Within r²SCAN, a Li_{Al}-B_{Al} pair in wurtzite AlN (charge -1, C1 symmetry, atom: the defect's Li, with 4 N as neighbours) (remark: further local modes may be missing) is found to have an Einstein frequency along the stiffest axis (all other atoms fixed) of 549 1/cm, a second-highest vibrational wavenumber from the single-atom partial Hessian (all other atoms frozen) of 510 1/cm and a single-atom vibrational frequency in the softest direction with all other atoms frozen of 359 1/cm.
Within HSE06 at r2SCAN's lattice, a Sr_{Hf}-N_{O} pair in Hf1 O2 [Pca21] (charge -1, at a 3-fold site of O, C1 symmetry, atom: the defect's N, with 1 O, 3 Hf and 1 Sr as neighbours) is found to have an Einstein frequency along the stiffest axis (all other atoms fixed) of 728 1/cm.
Within r²SCAN, Be on Al's site next to Si on Al's site in zinc-blende AlAs [F-43m] (charge 0, Cs symmetry, atom: the defect's Be, with 4 As as neighbours) is found to have an Einstein frequency along the stiffest axis (all other atoms fixed) of 455 1/cm, a second-highest vibrational wavenumber from the single-atom partial Hessian (all other atoms frozen) of 442 1/cm and a single-atom vibrational frequency in the softest direction with all other atoms frozen of 403 1/cm.
A H_{i}-Mg_{Ti} pair in tetragonal SrTiO3 [I4/mcm] (charge -1, Cs symmetry, atom: the defect's Mg, with 6 O and 1 H as neighbours) was studied in r²SCAN (remark: the perfect host has unstable modes in r2SCAN), where its Einstein frequency along the stiffest axis (all other atoms fixed) equals 430 1/cm, its second-highest vibrational wavenumber from the single-atom partial Hessian (all other atoms frozen) equals 383 1/cm and its single-atom vibrational frequency in the softest direction with all other atoms frozen equals 380 1/cm.
A vanadium-on-silicon substitution next to a phosphorus-on-carbon substitution in 4H-SiC [P63mc] (4H polytype, charge +2, C3v symmetry, atom: the defect's P, with 3 Si and 1 V as neighbours) was studied in RPBE at r2SCAN's lattice, where its Einstein frequency along the stiffest axis (all other atoms fixed) equals 437 1/cm.
Within HSE06, a Ta_{W}-Cl_{Se} pair in 2H-WSe2 (2H polytype, at the measured lattice, charge 0, Cs symmetry, atom: the defect's Cl, with 2 W and 1 Ta as neighbours) is found to have an Einstein frequency along the stiffest axis (all other atoms fixed) of 289 1/cm.
Within RPBE at r2SCAN's lattice, an O_{C}-Be_{C} pair in C [Fd-3m] (charge -1, Cs symmetry, atom: the defect's Be, with 1 O and 3 C as neighbours) is found to have an Einstein frequency along the stiffest axis (all other atoms fixed) of 1001 1/cm.
Within r²SCAN, a N_{B} center in cubic BN (charge +1, C3v symmetry, atom: the defect's N, with 3 N as neighbours) is found to have an Einstein frequency along the stiffest axis (all other atoms fixed) of 838 1/cm, a second-highest vibrational wavenumber from the single-atom partial Hessian (all other atoms frozen) of 825 1/cm and a single-atom vibrational frequency in the softest direction with all other atoms frozen of 743 1/cm.
Within r²SCAN, interstitial H next to interstitial H in CaF2 [Fm-3m] (charge 0, D3d symmetry, atom: the other of the defect's two H, with 1 H and 3 Ca as neighbours) is found to have an Einstein frequency along the stiffest axis (all other atoms fixed) of 3243 1/cm, a second-highest vibrational wavenumber from the single-atom partial Hessian (all other atoms frozen) of 584 1/cm and a single-atom vibrational frequency in the softest direction with all other atoms frozen of 569 1/cm.
A N_{O}-Al_{In} pair in bixbyite In2O3 (charge +2, C1 symmetry, atom: the defect's N, with 1 O, 1 Al and 1 In as neighbours) was studied in r²SCAN, where its Einstein frequency along the stiffest axis (all other atoms fixed) equals 764 1/cm, its second-highest vibrational wavenumber from the single-atom partial Hessian (all other atoms frozen) equals 554 1/cm and its single-atom vibrational frequency in the softest direction with all other atoms frozen equals 287 1/cm.
An O_{i}-S_{O} pair in β-Ga2O3 [C2/m] (charge 0, at a 3-fold site of O, Cs symmetry, atom: the defect's S, with 1 O and 3 Ga as neighbours) was studied in r²SCAN, where its Einstein frequency along the stiffest axis (all other atoms fixed) equals 604 1/cm, its second-highest vibrational wavenumber from the single-atom partial Hessian (all other atoms frozen) equals 421 1/cm and its single-atom vibrational frequency in the softest direction with all other atoms frozen equals 324 1/cm.
S on Si's site next to interstitial Ni in diamond cubic Si [Fd-3m] (charge +2, C1 symmetry, atom: the defect's S, with 1 Ni and 4 Si as neighbours) was studied in r²SCAN, where its Einstein frequency along the stiffest axis (all other atoms fixed) equals 324 1/cm, its second-highest vibrational wavenumber from the single-atom partial Hessian (all other atoms frozen) equals 270 1/cm, its single-atom vibrational frequency in the softest direction with all other atoms frozen equals 114 1/cm and its highest single-atom vibrational wavenumber in a 64-site cell with one k-point and all other atoms frozen equals 329 1/cm.
A Sn_{Ga}-C_{As} pair in cubic GaAs (charge 0, C3v symmetry, atom: the defect's C, with 3 Ga and 1 Sn as neighbours) was studied in r²SCAN, where its Einstein frequency along the stiffest axis (all other atoms fixed) equals 539 1/cm, its second-highest vibrational wavenumber from the single-atom partial Hessian (all other atoms frozen) equals 539 1/cm and its single-atom vibrational frequency in the softest direction with all other atoms frozen equals 530 1/cm.
A Li_{Zn}-Cl_{Se} pair in zincblende ZnSe (charge 0, C3v symmetry, atom: the defect's Li, with 1 Cl and 3 Se as neighbours) was studied in r²SCAN, where its Einstein frequency along the stiffest axis (all other atoms fixed) equals 360 1/cm, its second-highest vibrational wavenumber from the single-atom partial Hessian (all other atoms frozen) equals 359 1/cm and its single-atom vibrational frequency in the softest direction with all other atoms frozen equals 307 1/cm.
A W_{Hf}-Si_{Hf} pair in Hf1 O4 Zr1 [Pc] (polar orthorhombic phase, Hf and Zr in alternate (001) planes, charge +2, C1 symmetry, atom: the defect's Si, with 4 O as neighbours) was studied in r²SCAN, where its Einstein frequency along the stiffest axis (all other atoms fixed) equals 628 1/cm, its second-highest vibrational wavenumber from the single-atom partial Hessian (all other atoms frozen) equals 604 1/cm and its single-atom vibrational frequency in the softest direction with all other atoms frozen equals 514 1/cm.
A Si_{Ga}-Mg_{Ga} pair in zincblende GaP [F-43m] (charge 0, Cs symmetry, atom: the defect's Si, with 4 P as neighbours) was studied in r²SCAN, where its Einstein frequency along the stiffest axis (all other atoms fixed) equals 387 1/cm, its second-highest vibrational wavenumber from the single-atom partial Hessian (all other atoms frozen) equals 370 1/cm and its single-atom vibrational frequency in the softest direction with all other atoms frozen equals 362 1/cm.
A Si_{Zr}-C_{O} pair in baddeleyite (ZrO2) (charge +3, at a 3-fold site of O, C1 symmetry, atom: the defect's Si, with 4 O and 1 C as neighbours) was studied in r²SCAN, where its Einstein frequency along the stiffest axis (all other atoms fixed) equals 628 1/cm, its second-highest vibrational wavenumber from the single-atom partial Hessian (all other atoms frozen) equals 534 1/cm and its single-atom vibrational frequency in the softest direction with all other atoms frozen equals 440 1/cm.
Within r²SCAN, a V_{N}-P_{N} pair in wurtzite GaN [P63mc] (charge +3, Cs symmetry, atom: the defect's P, with 4 Ga as neighbours) is found to have an Einstein frequency along the stiffest axis (all other atoms fixed) of 476 1/cm, a second-highest vibrational wavenumber from the single-atom partial Hessian (all other atoms frozen) of 392 1/cm and a single-atom vibrational frequency in the softest direction with all other atoms frozen of 376 1/cm.
Within HSE06 at r2SCAN's lattice, a S_{O}-Ga_{Si} pair in alpha-quartz SiO2 [P3221] (charge +1, C1 symmetry, atom: the defect's S, with 1 O, 1 Si and 1 Ga as neighbours) is found to have an Einstein frequency along the stiffest axis (all other atoms fixed) of 510 1/cm.
A H_{i}-V_{In} pair in CuAu-I ordered InGaAs2 (In and Ga in alternate (001) planes (the real alloy is mostly random), charge -1, Cs symmetry, atom: the defect's H, with 1 As as neighbours) was studied in r²SCAN (remark: a nearby empty level may soften the modes too much), where its Einstein frequency along the stiffest axis (all other atoms fixed) equals 2154 1/cm, its second-highest vibrational wavenumber from the single-atom partial Hessian (all other atoms frozen) equals 575 1/cm and its single-atom vibrational frequency in the softest direction with all other atoms frozen equals 500 1/cm.
A Ge_{La}-Al_{La} pair in hexagonal La2O3 (charge -1, C1 but nearly Cs symmetry, atom: the defect's Al, with 4 O as neighbours) was studied in r²SCAN, where its Einstein frequency along the stiffest axis (all other atoms fixed) equals 539 1/cm, its second-highest vibrational wavenumber from the single-atom partial Hessian (all other atoms frozen) equals 492 1/cm and its single-atom vibrational frequency in the softest direction with all other atoms frozen equals 431 1/cm.